Computed values

HfTi2Ni4Sb4 (space group I-42m) / r2SCAN meta-GGA / rms displacement along one axis at 0 K (Hf) 0.028 Å / rms displacement along one axis at 0 K (Ti) 0.041 Å / rms displacement along one axis at 0 K (Ni) 0.040 Å / rms displacement along one axis at 0 K (Sb) 0.033 Å
YRh2B2C (space group I4/mmm) / r2SCAN meta-GGA / rms displacement along one axis at 0 K (Y) 0.042 Å / rms displacement along one axis at 0 K (Rh) 0.033 Å / rms displacement along one axis at 0 K (B) 0.059 Å / rms displacement along one axis at 0 K (C) 0.059 Å
FeNbS5 (space group P21/m) / r2SCAN+rVV10 / rms displacement along one axis at 0 K (Fe) 0.049 Å / rms displacement along one axis at 0 K (Nb) 0.035 Å / rms displacement along one axis at 0 K (S) 0.051 Å
Mn<sub>3</sub>AlC (space group No. 221) / r2SCAN meta-GGA / rms displacement along one axis at 0 K (Mn) 0.043 Å / rms displacement along one axis at 0 K (Al) 0.053 Å / rms displacement along one axis at 0 K (C) 0.052 Å
Ba<sub>3</sub>Pb<sub>2</sub>Cl<sub>10</sub> (space group No. 166) / r2SCAN+rVV10 / rms displacement along one axis at 0 K (Ba) 0.042 Å / rms displacement along one axis at 0 K (Pb) 0.046 Å / rms displacement along one axis at 0 K (Cl) 0.062 Å
Nd3NbO7 (space group Pnma) / r2SCAN meta-GGA / rms displacement along one axis at 0 K (Nd) 0.033 Å / rms displacement along one axis at 0 K (Nb) 0.032 Å / rms displacement along one axis at 0 K (O) 0.059 Å
Pt<sub>3</sub>In<sub>7</sub> (space group No. 229) / r2SCAN meta-GGA / rms displacement along one axis at 0 K (Pt) 0.032 Å / rms displacement along one axis at 0 K (In) 0.040 Å
SrCuSbSe<sub>3</sub> (space group No. 11) / r2SCAN+rVV10 / rms displacement along one axis at 0 K (Sr) 0.046 Å / rms displacement along one axis at 0 K (Cu) 0.056 Å / rms displacement along one axis at 0 K (Sb) 0.044 Å / rms displacement along one axis at 0 K (Se) 0.045 Å
monazite-type CaSeO4 (space group P21/c) / r2SCAN meta-GGA / rms displacement along one axis at 0 K (Ca) 0.051 Å / rms displacement along one axis at 0 K (Se) 0.037 Å / rms displacement along one axis at 0 K (O) 0.064 Å
BaCu<sub>2</sub>O<sub>2</sub> (space group No. 141) / r2SCAN meta-GGA / rms displacement along one axis at 0 K (Ba) 0.040 Å / rms displacement along one axis at 0 K (Cu) 0.051 Å / rms displacement along one axis at 0 K (O) 0.064 Å
SrLaFeSnO<sub>6</sub> (space group No. 7) / r2SCAN+U / rms displacement along one axis at 0 K (Sr) 0.040 Å / rms displacement along one axis at 0 K (La) 0.034 Å / rms displacement along one axis at 0 K (Fe) 0.038 Å / rms displacement along one axis at 0 K (Sn) 0.029 Å / rms displacement along one axis at 0 K (O) 0.058 Å
CaAs<sub>2</sub>O<sub>6</sub> (space group No. 162) / r2SCAN meta-GGA / rms displacement along one axis at 0 K (Ca) 0.048 Å / rms displacement along one axis at 0 K (As) 0.032 Å / rms displacement along one axis at 0 K (O) 0.052 Å
manganese(II) metaphosphate (space group No. 15) / r2SCAN+U / rms displacement along one axis at 0 K (Mn) 0.045 Å / rms displacement along one axis at 0 K (P) 0.043 Å / rms displacement along one axis at 0 K (O) 0.063 Å
BiGeSbO<sub>6</sub> (space group No. 149) / r2SCAN meta-GGA / rms displacement along one axis at 0 K (Bi) 0.032 Å / rms displacement along one axis at 0 K (Ge) 0.034 Å / rms displacement along one axis at 0 K (Sb) 0.029 Å / rms displacement along one axis at 0 K (O) 0.055 Å
dimagnesium silicate (space group No. 70) / r2SCAN meta-GGA / rms displacement along one axis at 0 K (Mg) 0.056 Å / rms displacement along one axis at 0 K (Si) 0.040 Å / rms displacement along one axis at 0 K (O) 0.056 Å
Ba<sub>3</sub>MnS<sub>5</sub> (space group No. 140) / r2SCAN+rVV10 / rms displacement along one axis at 0 K (Ba) 0.042 Å / rms displacement along one axis at 0 K (Mn) 0.045 Å / rms displacement along one axis at 0 K (S) 0.060 Å